First-principles data

According to GW (G0W0@r2SCAN), MgCd2S3 (Cmc21) has a theoretical band gap of 3.4 eV. At the DFT-r2SCAN level, In8Zn3Mg3 (Immm) shows a theoretical band gap of 0.0 eV. At the DFT-HSE06 level, CrMgCs2S4 (Fddd) shows a theoretical band gap of 2.4 eV. At the DFT-HSE06 level, AgNa4Br5 (R-3m) shows a theoretical band gap of 4.0 eV. At the DFT-r2SCAN level, Pd4YGe12 (Im-3) shows a theoretical band gap of 0.0 eV. At the DFT-HSE06 level, Cu2Fe3TiP6O24 (P1) shows a theoretical band gap of 0.3 eV. According to r2SCAN+rVV10, C24H34N4NiS4 (P-1) has a theoretical band gap of 1.8 eV. According to r2SCAN+rVV10, Cs5H3I2 (C2/m) has a theoretical band gap of 3.1 eV. According to DFT-HSE06, C39H31NO4S (P1) has a theoretical band gap of 3.3 eV. According to DFT-HSE06, InBiLa2O7 (Imma) has a theoretical band gap of 2.2 eV. According to DFT-HSE06, PdAgIO6 (P-31c) has a theoretical band gap of 1.9 eV. According to DFT-HSE06, IrInCu2O6 (C2/c) has a theoretical band gap of 1.2 eV. At the DFT-HSE06 level, SnNa2F6 (P4_2/mnm) shows a theoretical band gap of 7.7 eV. According to DFT-HSE06, Li2AgRhF8 (Cmmm) has a theoretical band gap of 2.1 eV. At the DFT-HSE06 level, PtNiO3 (R-3) shows a theoretical band gap of 3.5 eV. In the lab, In2S3 (β, I41/amd) shows a band gap of 2.1 eV (indirect). At the DFT-HSE06 level, In2S3 (R-3) shows a theoretical band gap of 1.4 eV. At the DFT-HSE06 level, ThPm3Rb3Se8 (R-3m) (remark: 4f levels left out) shows a theoretical band gap of 2.8 eV. According to DFT-HSE06, Li2AgVS4 (P-42m) has a theoretical band gap of 2.4 eV. According to DFT-HSE06, CuLaO3 (Pnma) has a theoretical band gap of 1.7 eV. At the DFT-HSE06 level, Al2Se2S (Imm2) shows a theoretical band gap of 3.2 eV. At the DFT-HSE06 level, LuKCs2F6 (Fm-3m) shows a theoretical band gap of 8.5 eV. According to DFT-HSE06, Fe7P6O24 (P-1) has a theoretical band gap of 1.5 eV. According to DFT-HSE06, NH4Au(SCN)2 (C2/c) has a theoretical band gap of 3.5 eV. At the DFT-HSE06 level, Ba3AlP3 (Pnma) shows a theoretical band gap of 1.1 eV.